With r²SCAN, we obtain for magnesium-doped 4H-SiC (P6_3mc) containing 3.0×10²¹ cm⁻³ of substitutional Mg_C (6.25% of that sublattice) (periodic array of neutral dopants, site beside 4 Si (quasi-cubic), at the undoped r2SCAN lattice, site symmetry 1, no spin-orbit coupling) (remark: not checked against measurements; the structure may be peculiar to so small a cell; another form is close in energy, and other methods may prefer it) a doping-induced valence band edge shift (aligned at the host cores) of -0.225 eV, a band-unfolding weight of the VBM state of 75 % and a fraction of the valence band edge state on magnesium of 0.1 %.

With HSE06 on r2SCAN geometries, we obtain for scandium-doped R3m InGaZnO$_4$ with a dopant concentration of 1.4×10²¹ cm⁻³ (11.1% of the indium sites) (layered Ga/Zn ordering, periodically repeated neutral impurities, r2SCAN lattice of the pure host crystal, spin-orbit coupling not included) (remark: not checked against measurements) a doping-induced valence band edge shift (aligned at the host cores) of 0.002 eV, a band-unfolding weight of the VBM state of 99 %, a fraction of the valence band edge state on scandium of 0.1 %, a conduction-band shift ΔE$_c$ relative to the undoped crystal, aligned at the host cores of 0.126 eV, an unfolded spectral weight of the conduction band minimum of 98 % and a projection of the CBM state onto Sc of 0.8 %.

With LAK on r2SCAN geometries, we obtain for I-doped wurtzite CdS (P6₃mc) with I on 2.78% of the S sites (5.5×10²⁰ cm⁻³) (periodic doping, neutral charge state, lattice vectors held at pristine r2SCAN+rVV10 values, SOC off) (remark: not checked against measurements) a doping-induced valence band edge shift (aligned at the host cores) of -0.019 eV, a band-unfolding weight of the VBM state of 96 %, a fraction of the valence band edge state on iodine of 0.8 %, a conduction-band shift ΔE$_c$ relative to the undoped crystal, aligned at the host cores of -0.008 eV, an unfolded spectral weight of the conduction band minimum of 99 % and a projection of the CBM state onto I of 0.8 %.

With HSE06 on r2SCAN geometries, we obtain for InAs (F-43m) with Ca replacing 3.12% of the In atoms (5.6×10²⁰ cm⁻³) (periodic doping, neutral charge state, lattice vectors held at pristine r2SCAN+rVV10 values, SOC off) (remark: not checked against measurements) a doping-induced valence band edge shift (aligned at the host cores) of 0.031 eV, a band-unfolding weight of the VBM state of 98 %, a fraction of the valence band edge state on calcium of 1.4 %, a conduction-band shift ΔE$_c$ relative to the undoped crystal, aligned at the host cores of 0.121 eV, an unfolded spectral weight of the conduction band minimum of 92 % and a projection of the CBM state onto Ca of 0.1 %.

Calculations on rutile GeO$_2$:F (P42/mnm) with F_O on 1.04% of O sites, 7.5×10²⁰ cm⁻³ (neutral dopants in a periodic supercell, undoped r2SCAN lattice parameters, without SOC) with r²SCAN (remark: not checked against measurements) yield a doping-induced valence band edge shift (aligned at the host cores) of -0.027 eV, a band-unfolding weight of the VBM state of 98 %, a fraction of the valence band edge state on fluorine of 0.1 %, a conduction-band shift ΔE$_c$ relative to the undoped crystal, aligned at the host cores of -0.067 eV, an unfolded spectral weight of the conduction band minimum of 99 % and a projection of the CBM state onto F of 0.3 %.

Calculations on hexagonal ZnO (P63mc) with P substituting for 2.78% of the Zn atoms (1.2×10²¹ cm⁻³) (periodic charge-neutral dopants, lattice of the undoped crystal from r2SCAN, site point group m, no spin-orbit coupling) with HSE06 on r2SCAN geometries (remark: not checked against measurements; another form is close in energy, and other methods may prefer it) yield a doping-induced valence band edge shift (aligned at the host cores) of 0.010 eV, a band-unfolding weight of the VBM state of 67 %, a fraction of the valence band edge state on phosphorus of 0.1 %, a conduction-band shift ΔE$_c$ relative to the undoped crystal, aligned at the host cores of 0.109 eV, an unfolded spectral weight of the conduction band minimum of 82 % and a projection of the CBM state onto P of 6.6 %.

Calculations on 3C-SiC (F-43m) with Mg on 1.56% of the C sites (7.6×10²⁰ cm⁻³) (periodic array of neutral dopants, at the undoped r2SCAN lattice, site symmetry 3m, no spin-orbit coupling) with LAK on r2SCAN geometries (remark: not checked against measurements; another form is close in energy, and other methods may prefer it) yield a doping-induced valence band edge shift (aligned at the host cores) of -0.066 eV, a band-unfolding weight of the VBM state of 87 %, a fraction of the valence band edge state on magnesium of 0.1 %, a conduction-band shift ΔE$_c$ relative to the undoped crystal, aligned at the host cores of -0.013 eV, an unfolded spectral weight of the conduction band minimum of 93 % and a projection of the CBM state onto Mg of 1.7 %.

Calculations on the β polymorph of Ga$_2$O$_3$ (C2/m) with 6.3×10²⁰ boron atoms per cm³ in place of 1.67% of its gallium atoms (dopants: neutral and periodic, site neighbors: 4 O, lattice: undoped r2SCAN, site symmetry: m, SOC: off) with r²SCAN (remark: not checked against measurements; another form is close in energy, and other methods may prefer it) yield a doping-induced valence band edge shift (aligned at the host cores) of -0.005 eV, a band-unfolding weight of the VBM state of 88 %, a fraction of the valence band edge state on boron of 0.0 %, a conduction-band shift ΔE$_c$ relative to the undoped crystal, aligned at the host cores of 0.016 eV, an unfolded spectral weight of the conduction band minimum of 99 % and a projection of the CBM state onto B of 0.2 %.

With LAK on r2SCAN geometries, we obtain for SiGe (F-43m) with Zn replacing 1.56% of the Si atoms (3.7×10²⁰ cm⁻³) (non-SOC calculation, ordered alloy host at its undoped r2SCAN lattice constants, periodic neutral impurity array) (remark: not checked against measurements) a doping-induced valence band edge shift (aligned at the host cores) of 0.218 eV, a band-unfolding weight of the VBM state of 71 %, a fraction of the valence band edge state on zinc of 7.0 %, a conduction-band shift ΔE$_c$ relative to the undoped crystal, aligned at the host cores of 0.042 eV, an unfolded spectral weight of the conduction band minimum of 99 % and a projection of the CBM state onto Zn of 0.3 %.

With TASK on r2SCAN geometries, we obtain for zirconium-doped GeO$_2$ in the rutile (P42/mnm) structure (Zr on 4.17% of Ge sites, 1.5×10²¹ Zr atoms per cm³) (neutral dopants in a periodic supercell, undoped r2SCAN lattice parameters, without SOC) (remark: not checked against measurements) a doping-induced valence band edge shift (aligned at the host cores) of -0.015 eV, a band-unfolding weight of the VBM state of 98 %, a fraction of the valence band edge state on zirconium of 0.1 %, a conduction-band shift ΔE$_c$ relative to the undoped crystal, aligned at the host cores of 0.222 eV, an unfolded spectral weight of the conduction band minimum of 92 % and a projection of the CBM state onto Zr of 0.4 %.

Calculations on cubic SrTiO3 (Pm-3m) with Sb on 6.25% of the Ti sites (1.0×10²¹ cm⁻³) (periodic array of neutral dopants, at the undoped r2SCAN lattice, no spin-orbit coupling) with TASK on r2SCAN geometries (remark: not checked against measurements; forms that distort the whole host were lower) yield a doping-induced valence band edge shift (aligned at the host cores) of -0.081 eV, a band-unfolding weight of the VBM state of 100 %, a fraction of the valence band edge state on antimony of 0.0 %, a conduction-band shift ΔE$_c$ relative to the undoped crystal, aligned at the host cores of 0.122 eV, an unfolded spectral weight of the conduction band minimum of 88 % and a projection of the CBM state onto Sb of 0.1 %.

Calculations on MgZnO$_2$ (Pmc2₁) with 3.12% Cl substitution for O (1.3×10²¹ cm⁻³) (ordered alloy, periodic array of neutral dopants, site beside 2 Mg and 2 Zn, at the undoped r2SCAN lattice, site symmetry m, no spin-orbit coupling) with TASK on r2SCAN geometries (remark: not checked against measurements; another form is close in energy, and other methods may prefer it) yield a doping-induced valence band edge shift (aligned at the host cores) of -0.042 eV, a band-unfolding weight of the VBM state of 92 %, a fraction of the valence band edge state on chlorine of 0.3 %, a conduction-band shift ΔE$_c$ relative to the undoped crystal, aligned at the host cores of -0.056 eV, an unfolded spectral weight of the conduction band minimum of 98 % and a projection of the CBM state onto Cl of 1.5 %.